## amorphous In-Ga-Zn-O (In:Ga:Zn = 3:1:2), Ga atom (bonded to 5 O and 1 H; to 5 O without the defect; 1.76 Å from the defect) at interstitial H (charge -1; as H on metal; nearest metals Zn at 1.7 Å, Ga at 1.8 Å, In at 2.6 Å, Ga at 3.2 Å and Zn at 3.2 Å)
LAK on r2SCAN geometries results
remark: such values missed their lab check; a learned potential made the glass; usually not the lowest form at this charge
⁷¹Ga C_Q: -11.2 MHz

## adsorbed H₂ on Mo(110) with preadsorbed CH₂CHCH₂ at 1.8 per nm², simulation cell of 1.12 nm² in the surface plane
optB88-vdW//rev-vdW-DF2 results
remark: the same calculation in rev-vdW-DF2 missed its lab check on clean surfaces; it may split as it lands
ΔΔE_ads vs. clean surface (positive = weaker binding): 0.01 eV

## short-circuited Pt(111)/wurtzite Al₀.₆₇Sc₀.₃₃N(0001)/Pt(111) capacitor, 8 cation planes thick, ordered alloy with zigzag chains of the rarer cation, fcc Pt strained to fit the film, abrupt single-domain model, with 1/3 N removed for each outermost cation at its top interface, polarized away from the top interface
r2SCAN+rVV10 results
remark: the same calculation in HSE06 missed its lab check
E_C − E_F at the interface that the polarisation points away from: 1.63 eV
electron barrier height for polarization directed toward the interface: 2.23 eV
Schottky barrier for holes Φ_Bp (P away from the contact): 1.73 eV
hole Schottky barrier height with polarization pointing toward the interface: 1.14 eV

## AlEt3 adsorbed on bare monoclinic HfO2(-111), intact molecule, surface coverage 0.76 nm^-2
r2SCAN+rVV10 results
minimum C-Hf distance between adsorbate C and surface Hf: 2.63 angstrom
minimum Al-O distance between adsorbate Al and surface O: 1.78 angstrom
largest Δd(Al-C) on adsorption: 0.144 angstrom
largest Δd(C-H) on adsorption: 0.010 angstrom

## amorphous Si3N4 with 4.3 NH2 and 4.3 NH per nm², reaction Mo(CO)6 → MoC6O6(NH2)* (in which the surface's Si-N bond parts, with what it took from the surface in brackets) at a full inhibitor layer of butylamine (bound by BuNH2 → C4H11N*; 1.7 per nm²), 1.16 nm² cell
r2SCAN+rVV10 results
remark: one patch of a glass that a learned potential made; the slab has a lower form
d(O–Si) of the reacting pair at the TS: 1.85 angstrom
d(C–N) of the reacting pair at the TS: 1.31 angstrom
d(Si–N) of the reacting pair at the TS: 2.13 angstrom

## amorphous In-Ga-Zn oxide (In:Ga:Zn = 2:2:1), O atom (of a hydroxyl; neighbours Ga at 1.86 Å (which has 4 O), Ga at 1.92 Å (6 O); H at 0.996 Å; 1.0 Å from the defect) at interstitial H (charge +1; as a hydroxyl; nearest metals Ga at 2.3 Å, Ga at 2.4 Å, Ga at 2.6 Å, Zn at 2.7 Å and In at 2.7 Å)
HSE06 on r2SCAN geometries results
remark: such values missed their lab check; a learned potential made the glass
¹⁷O quadrupolar coupling constant C_Q: 5.86 MHz
electric-field-gradient (EFG) asymmetry η: 0.61

## neutral Cl atom interacting with a neutral La atom in vacuum, lowest electronic state found, unrestricted calculation
scalar-relativistic MP2 results
remark: unlike r2SCAN's
net number of unpaired electrons at 0.4 Å: 0.00
net number of unpaired electrons at 1 Å: 0.00
net number of unpaired electrons at 1.2 Å: 0.00
net number of unpaired electrons at 1.5 Å: 0.00
net number of unpaired electrons at 1.6 Å: 0.00
net number of unpaired electrons at 2 Å: 0.00

## methylated amorphous SiO2 (a model of SiOCH), with 2.8 Si-CH3 and 1.4 OH per nm², carrying the product of O-H* + Ru(dmbd)(CO)3 → O-Ru(CO)3(dmbd·H)*, H2 adsorbed, lateral cell area: 1.45 nm²
ωB97M-V//r2SCAN+rVV10 results
remark: not checked against measurements; one patch of a glass that a learned potential made; the slab may have a lower form
E_ads of the molecule (negative = bound): -0.08 eV

## first transition state in the aqueous oxidation of the Ge-Si bond of GeH2(SiH3)-SiH3 (a cluster model of SiGe) by HO2⁻, 6 further explicit waters, etchant at 1 mol/L, multistep oxidation; at this point: Si-O forms
ωB97M-V/SMD//B3LYP-D4 results
Ge–Si(leaving group) Wiberg bond index: 0.98
charge of the central Ge in Knizia's intrinsic atomic orbital scheme: 0.04 e
IAO charge q(Si) of the leaving atom: 0.47 e

## neutral Ne atom interacting with a neutral Br atom in vacuum, lowest electronic state found, classical scattering, repulsive part of the potential, vs. center-of-mass energy
scalar-relativistic LDA results
remark: not checked against measurements
cross section for momentum transfer at an energy of 100 eV: 2.82 Å²
cross section for momentum transfer at an energy of 300 eV: 1.69 Å²
cross section for momentum transfer at an energy of 1000 eV: 0.824 Å²
cross section for momentum transfer at an energy of 3000 eV: 0.372 Å²

## a-Al₂O₃ (7.2 OH/nm²), reaction [C2H5O]* + MoO2Cl2 → Cl* + [C2H5O]MoO2Cl at a full inhibitor layer of ethanol (bound by EtOH + OH* → C2H5O* + H2O; 5.4 per nm²), lateral cell area: 1.11 nm²
ωB97M-V//r2SCAN+rVV10 results
remark: not checked against measurements; an unconfirmed saddle; one patch of a glass that a learned potential made; the slab has a lower form
E_TS relative to the separated reactants: -0.47 eV
activation barrier relative to the adsorbed state: 0.52 eV

## wurtzite polymorph of Al₀.₆₇Sc₀.₃₃N with P substituting for 4.17 of every 100 anions, cell and ions relaxed to zero stress, single Al₃₂Sc₁₆P₂N₄₆ SQS cell
r2SCAN+rVV10 results
effective coordination number around P: 4.6
mean bond length around P: 2.374 angstrom

## H-passivated Si(110) surface with one H bonded to each top-layer Si, loss peak (mostly the Si-H stretch of SiH bonded to three Si) in the infrared difference spectrum (after less before, reacting groups only, field normal to the surface, 20 cm-1 line width) of the step Si-H* + MoO2Cl2 → Si-MoO2Cl* + HCl, lateral cell size 1.3 nm²
r2SCAN+rVV10 results
remark: the product may have lower forms
harm. freq.: 2150 cm^-1

## intermediate in the aqueous oxidation of the Si-Sn bond of SiH3-SnH3 (a cluster model of SiGeSn) by H2O2, 3 further explicit waters, etchant at 1 mol/L, multistep oxidation; at this point: with the bond broken and a new group on the center
ωB97M-V/SMD//B3LYP-D4 results
charge of the central Si in Knizia's intrinsic atomic orbital scheme: 1.04 e
IAO charge q(Sn) of the leaving atom: -0.01 e
Si–O Wiberg index for the newly created bond: 0.73

## pre-reaction complex of the gas-phase oxidative addition RhCl(PF₃) + HI → RhHClI(PF₃), on the triplet surface
r2SCAN-D4//ωB97X-D3(BJ) results
remark: not checked against measurements
H(298 K) − ΣH(free reactants, 298 K): -60.0 kJ mol⁻¹

## wurtzite GaN alloyed with B at 16.7% of the cation sites, +2% biaxially strained (0001) film, disorder represented by a single Ga₄₀B₈N₄₈ SQS, concerted polarization flip through the flat-layered hexagonal structure
DFT-PBEsol results
c-axis spontaneous polarization, half the polarization change on switching: 137.5 μC cm⁻²

## dissociation of adsorbed C₂H₄ into adsorbed CH₂CH and an adsorbed H atom on Si-terminated MnP-type RhSi(011) (axes b < a < c)
RPBE//rev-vdW-DF2 results
barrier height from the adsorbed reactant to the transition state: 1.12 eV
saddle-point energy with respect to the gaseous reactant: 0.59 eV

## clean Cu(111), F atom (in F3Ge; bonded to Ge) of reacted GeF4 (split into F3Ge (on Cu) and F (on Cu)), adsorbate coverage of 1.14 per nm²
PBEsol ΔSCF on r2SCAN+rVV10 geometries results
remark: not checked against measurements; other products may be lower
ΔE_B(F 1s) relative to Ge-bonded F in GeF₄ gas with the surface's pre-adsorption work function added: -4.67 eV

## 4H-silicon carbide, Hf replacing C, Wyckoff 2b site with 4 Si neighbours, mean distance 1.88 Å, under the most favourable growth conditions, Δμ_Hf = -1.65 eV and Δμ_C = -0.52 eV relative to the elemental phases
r2SCAN with HSE06 band edges results
remark: not converged with the cell's size; the defect may not keep this charge in a larger cell; an unsure finite-size correction; not checked against measurements
charge-state +4 formation energy (E_F at the VB maximum): 6.42 eV

## C on Si's site with added H near the interface of HfO2/SiO2 on Si0.75Ge0.25(001) strained to Si, Si₀.₇₅Ge₀.₂₅ side, 3.1 Å from interface 1, i.e. the upper (001) face of Si₀.₇₅Ge₀.₂₅ meeting SiO₂
hybrid DFT (HSE06) results
remark: one site in one model
net magnetic moment (spin only) in charge state 0: 1 Bohr magnetons
highest Hirshfeld atomic spin density, on Si, q = 0: 0.46 Bohr magnetons

## *CH₃C(C)C(CH₃)CO + *O → *CH₂C(C)C(CH₃)CO + *OH on Ru(10-15)
rev-vdW-DF2 results
transition-state C–H bond length for the bond being broken: 1.43 angstrom
H-O separation at the saddle point for the nascent bond: 1.21 angstrom
modulus of the imaginary harmonic frequency of the transition structure on a rigid slab: 1437 cm^-1
Q_ads^TS (Bader, net): -1.80 e
ΔZPE‡ (forward): -0.14 eV

## the reaction SiF2CH3* → SiFCH3* + F* on Ru/Si-terminated CsCl-type RuSi(110)
RPBE//rev-vdW-DF2 results
remark: not checked against measurements
reaction energy with each species adsorbed separately: 0.55 eV

## Rh(111): SiH₃OC(CH₃)(CHC(CH₃)(O))* -> SiH₂OC(CH₃)(CHC(CH₃)(O))* + H*
RPBE//rev-vdW-DF2 results
remark: the path may rise further; the barrier may be far too high, as the path may not begin at the reactant's lowest pose; it probably has a faster way to split; only an estimate, as no saddle converged; a reactant or product has no intact minimum; further bonds break past the saddle
saddle-point energy with respect to the gaseous reactant: 0.32 eV

## amorphous In-Ga-Zn oxide (In:Ga:Zn = 5:1:6), Zn atom (neighbours O at 1.99, 1.99, 2.00 and 2.05 Å; H at 1.96 Å; nearest metal Ga at 2.77 Å; 1.96 Å from the defect) at an O vacancy holding two H (charge +1; as two H on metals; the missing O was bonded to 4 Zn; nearest metals Zn at 1.8 Å, Zn at 1.9 Å, Zn at 1.9 Å, Zn at 2.1 Å and Ga at 3.5 Å)
HSE06 on r2SCAN geometries results
remark: a learned potential made the glass; the structure isn't a minimum in HSE06; the isotropic part lacks core polarization; this form is never the stable one in HSE06
⁶⁷Zn isotropic hf coupling: -10.9 MHz
smallest-magnitude principal value of the ⁶⁷Zn hyperfine tensor: -6.5 MHz
⁶⁷Zn hyperfine principal value (intermediate in magnitude): -10.6 MHz
principal ⁶⁷Zn hyperfine coupling constant of largest magnitude: -15.5 MHz